Calculated properties

Ta₄HfC₅(1 0 0) slab (C2/m), 18.3 Å slab by GGA-PBE (remark: doubtful: it includes the strain energy of another functional's geometry) -> γ_surf 3.69 J/m^2
Ta₂Se(1 0 0) slab (P4/nmm), 6.7 Å slab by GGA-PBE -> γ_surf 1.77 J/m^2
Al₂Hf₄CN(112̄0) slab (P3̄m1), 8.0 Å slab by GGA-PBE (remark: doubtful: it includes the strain energy of another functional's geometry) -> γ_surf 2.22 J/m^2
marcasite FeTe₂(1 1 0) slab, 11.9 Å slab by RPBE (remark: doubtful: it includes the strain energy of another functional's geometry) -> γ_surf 0.68 J/m^2
Pb2ZrTiO6 (Amm2), (010) surface, 12.0 Å film by GGA-PBEsol -> γ_surf 0.82 J/m^2
WMoGeSi3 (Amm2), (010) surface, 9.1 Å film by GGA-PBEsol -> γ_surf 2.32 J/m^2
NiFe₃(0 1 0) slab (Cmmm), 3.9 Å slab by optB86b-vdW (remark: doubtful: it includes the strain energy of another functional's geometry) -> γ_surf 2.62 J/m^2
hcp Ir (P63/mmc), (0001) surface, 15.6 Å film by MEAM (force field) -> γ_surf 2.75 J/m^2
D019 SnNi₃(0001) slab, 4.2 Å slab by GGA-PBEsol -> γ_surf 1.62 J/m^2
CuP₂(0 0 1) slab (P2₁/c), 3.4 Å slab by PET-OMAD-S (machine-learned potential) -> γ_surf 1.01 J/m^2
AlGa₂Sb₃(1 0 0) slab (I4̄m2), 8.8 Å slab by GGA-PBE -> γ_surf 0.47 J/m^2
CV₂(101̄0) slab (P3̄m1), 7.5 Å slab by GGA-PBE (remark: doubtful: it includes the strain energy of another functional's geometry) -> γ_surf 3.44 J/m^2
CoNiSi4 (C2/m), (100) surface, 12.3 Å film by r²SCAN -> γ_surf 1.51 J/m^2
AlSb (F-43m), (110) surface, 19.5 Å film by PBE+D3(BJ) -> γ_surf 0.76 J/m^2
PtLaGe(1 1 0) slab (I4₁md), 7.6 Å slab by GGA-PBEsol (remark: doubtful: it includes the strain energy of another functional's geometry) -> γ_surf 1.14 J/m^2
WGe₂(1 0 0) slab (I4/mmm), 6.6 Å slab by r²SCAN+rVV10 (remark: doubtful: it includes the strain energy of another functional's geometry) -> γ_surf 2.41 J/m^2
B11 CuTi(1 1 0) slab, 4.4 Å slab by EAM (force field) -> γ_surf 1.53 J/m^2
ZnSiN₂(112̄0) slab (R3̄m), 5.6 Å slab by PET-OMat-S (machine-learned potential) -> γ_surf 1.20 J/m^2
Mo₂WSi₆(0 0 1) slab (C222), 13.2 Å slab by LDA (remark: doubtful: it includes the strain energy of another functional's geometry) -> γ_surf 2.39 J/m^2
PbTaSe₂(112̄0) slab (P6̄m2), 8.5 Å slab by GGA-PBEsol -> γ_surf 1.00 J/m^2
In₂Sc₃N₅(0 1 0) slab (Immm), 6.8 Å slab by rev-vdW-DF2 (remark: doubtful: it includes the strain energy of another functional's geometry) -> γ_surf 1.23 J/m^2
Mo₂W₃(1 0 0) slab (C2/m), 12.8 Å slab by EAM (force field) -> γ_surf 3.01 J/m^2
GaAlNP (P3m1), (11-20) surface, 6.9 Å film by RPBE (remark: doubtful: it includes the strain energy of another functional's geometry) -> γ_surf 0.12 J/m^2
B2 AlNi(1 1 0) slab, 8.1 Å slab by GGA-PBEsol -> γ_surf 1.82 J/m^2
vacancy-ordered double perovskite SnRb₂Cl₆(1 1 1) slab (Fm3̄m), 17.5 Å slab by rSCAN (remark: doubtful: it includes the strain energy of another functional's geometry) -> γ_surf 0.08 J/m^2
monoclinic CoGe (C2/m), (100) surface, 11.3 Å film by r²SCAN (remark: doubtful: it includes the strain energy of another functional's geometry) -> γ_surf 1.85 J/m^2
2H-AlP(101̄0) slab, 16.7 Å slab by rSCAN (remark: doubtful: it includes the strain energy of another functional's geometry) -> γ_surf 0.92 J/m^2
Pd₄Se(0 0 1) slab (P4̄2₁c), 8.5 Å slab by r²SCAN -> γ_surf 1.28 J/m^2
rutile SnO2 (P42/mnm), (001) surface, 4.8 Å film by r²SCAN -> γ_surf 2.33 J/m^2
RuGe(1 1 0) slab (Pm3̄m), 8.6 Å slab by GGA-PBEsol (remark: doubtful: it includes the strain energy of another functional's geometry) -> γ_surf 1.64 J/m^2
MoVN₂(112̄0) slab (P6̄m2), 6.9 Å slab by PET-MAD-S 1.6 (machine-learned potential) -> γ_surf 2.70 J/m^2
Fe3Sn (P63/mmc), (0001) surface, 4.3 Å film by GGA-PBEsol -> γ_surf 1.63 J/m^2